Computed values

We ran r²SCAN+rVV10 on a surface Si atom (bonded to 2 Si, and to 2 O of the adsorbate; 0.9 Å above the adsorbate-free surface's top heavy atom) beside intact adsorbed RuO4 on H/Si(110) (1 ML, one H on each top Si) (coverage 0.80 per nm²) (remark: at best metastable, as a reacted form is lower; a bond of the surface opens) and found that its bond length Si-Si is 2.37 Å and its bond length Si-O (to the adsorbate) is 1.70 Å.